Simulation summary

formula & space group & case & method & cell volume per atom [Å³ per atom] \\
\hline
cubic La4Pd12Sb & Im-3m & ISPIN = 1 & r²SCAN & 19.4 \\
tetragonal yttrium oxyselenide (Y2O2Se) & I4/mmm & - & r²SCAN & 17.6 \\
tetragonal dilithium nickel tetrafluoride (Li2NiF4) & I4/mmm & - & r2SCAN+U & 9.7 \\
La3AcO4F4 & R3m & - & r²SCAN & 16.4 \\
monoclinic YReC & C2/m & - & r2SCAN+rVV10 & 15.6 \\
hexagonal Ba2RhGe & P-6m2 & - & r²SCAN & 31.8 \\
Sc2Se3 & R3m & - & r²SCAN & 24.2 \\
ZrNbC & Pnma & - & GGA-PBEsol & 15.2 \\